Simulation summary

* a single Ru adatom on monolayer MoSe2: transition-state theory on r2SCAN+rVV10 (remark: this method missed its lab check on barriers; the prefactor is assumed, and may be tenfold off) rate constant k_hop(25 °C) per path, easiest direction 0.00034 s⁻¹, rate constant k_hop(100 °C) per path, easiest direction 0.79 s⁻¹, rate constant k_hop(250 °C) per path, easiest direction 5900 s⁻¹, rate constant k_hop(400 °C) per path, easiest direction 880000 s⁻¹
* P monomer on Ir(111): transition-state theory on PBEsol with r2SCAN+rVV10's prefactor (remark: the same calculation in r2SCAN+rVV10 missed its lab check on barriers) rate constant k_hop(25 °C) per path, easiest direction 8300 s⁻¹, rate constant k_hop(100 °C) per path, easiest direction 490000 s⁻¹, rate constant k_hop(250 °C) per path, easiest direction 5.2e+07 s⁻¹, rate constant k_hop(400 °C) per path, easiest direction 7e+08 s⁻¹
* a single Co adatom on Cu(111) with a quarter monolayer of I: transition-state theory on RPBE with r2SCAN+rVV10's prefactor (remark: not checked against measurements; the search for paths was incomplete; the added element's arrangement is assumed) rate constant k_hop(25 °C) per path, easiest direction 2.3e+10 s⁻¹, rate constant k_hop(100 °C) per path, easiest direction 6.2e+10 s⁻¹
* single Ru adatom on 1.5% biaxially tensile-strained Ag(111): transition-state theory on RPBE with r2SCAN+rVV10's prefactor (remark: not checked against measurements; only a scale, as the barrier is under 3 kT) rate constant k_hop(25 °C) per path, easiest direction 8e+11 s⁻¹, rate constant k_hop(100 °C) per path, easiest direction 9.3e+11 s⁻¹, rate constant k_hop(250 °C) per path, easiest direction 1.1e+12 s⁻¹, rate constant k_hop(400 °C) per path, easiest direction 1.2e+12 s⁻¹
* a single Ag adatom on Mo(211): transition-state theory on RPBE with r2SCAN+rVV10's prefactor (remark: the same calculation in r2SCAN+rVV10 missed its lab check on barriers) rate constant k_hop(25 °C) per path, easiest direction 1.6e+09 s⁻¹, rate constant k_hop(100 °C) per path, easiest direction 5.9e+09 s⁻¹, rate constant k_hop(250 °C) per path, easiest direction 2.7e+10 s⁻¹
* Ag monomer on Al(100): transition-state theory on PBEsol with r2SCAN+rVV10's prefactor (remark: the same calculation in r2SCAN+rVV10 missed its lab check on barriers) rate constant k_hop(25 °C) per path, easiest direction 12 s⁻¹, rate constant k_hop(100 °C) per path, easiest direction 2400 s⁻¹, rate constant k_hop(250 °C) per path, easiest direction 970000 s⁻¹, rate constant k_hop(400 °C) per path, easiest direction 2.7e+07 s⁻¹
* a single W adatom on Pt(111) with a quarter monolayer of S: transition-state theory on PBEsol (remark: not checked against measurements; it has partly or wholly broken a bond of the surface; the added element's arrangement is assumed; the prefactor is assumed, and may be tenfold off) rate constant k_hop(25 °C) per path, easiest direction 0.068 s⁻¹, rate constant k_hop(100 °C) per path, easiest direction 54 s⁻¹, rate constant k_hop(250 °C) per path, easiest direction 120000 s⁻¹, rate constant k_hop(400 °C) per path, easiest direction 9.2e+06 s⁻¹
* Zr monomer on Re(0001): transition-state theory on RPBE with r2SCAN+rVV10's prefactor (remark: the same calculation in r2SCAN+rVV10 missed its lab check on barriers) rate constant k_hop(25 °C) per path, easiest direction 5.3e+08 s⁻¹, rate constant k_hop(100 °C) per path, easiest direction 2.8e+09 s⁻¹, rate constant k_hop(250 °C) per path, easiest direction 1.8e+10 s⁻¹, rate constant k_hop(400 °C) per path, easiest direction 5.2e+10 s⁻¹
* a single S adatom on Nb(110): transition-state theory on PBEsol with r2SCAN+rVV10's prefactor (remark: the same calculation in r2SCAN+rVV10 missed its lab check on barriers) rate constant k_hop(25 °C) per path, easiest direction 22 s⁻¹, rate constant k_hop(100 °C) per path, easiest direction 3900 s⁻¹, rate constant k_hop(250 °C) per path, easiest direction 1.4e+06 s⁻¹, rate constant k_hop(400 °C) per path, easiest direction 3.6e+07 s⁻¹